Calculated properties

HCOOH* → HCOO* + H* on Mo(110) precovered with 7.1 CO/nm², supercell area of 1.12 nm² / harmonic transition-state theory on RPBE//rev-vdW-DF2 (remark: the layer rearranges into a higher form than its reference, and a lower one may exist; any barrier to entering the layer is left out) / log10 of the reactive uptake coefficient at 300 °C, excluding site blocking by the layer -5.8
the reaction N2H4* → NH2NH* + H* on Ru(10-15) precovered with 1.8 PhEt per nm², 1.69 nm² cell, PhEt: ethylbenzene / harmonic transition-state theory on optB88-vdW//rev-vdW-DF2 (remark: the same calculation in rev-vdW-DF2 missed its lab check on clean surfaces' barriers; any barrier to entering the layer is left out) / log10 of the reactive uptake coefficient at 300 °C, excluding site blocking by the layer 0.0